- CuNaRbAs (No. 11): GGA-PBEsol mean distance from Na to its 8 nearest neighbours 3.145 Å
- Au₃Na₂KC₆ (No. 12): GGA-PBEsol mean distance from Na to its 8 nearest neighbours 2.806 Å, mean distance from K to its 8 nearest neighbours 2.916 Å